{"compound": "enol-Hacac(ads) on pristine TiN(100)", "system": "coverage 0.86 per nm², intact", "method": "rev-vdW-DF2", "shortest bond from adsorbate O to surface Ti [Å]": 2.01}
{"compound": "hydroxylated monoclinic ZrO₂(-111) (4.5 bridging OH per nm²) with adsorbed H₂O", "system": "coverage 0.75 per nm², intact", "method": "HSE06-D3//r2SCAN+rVV10", "remark": "not checked against measurements; a bond of the surface opens", "adsorption energy (negative if bound) [eV]": -1.21}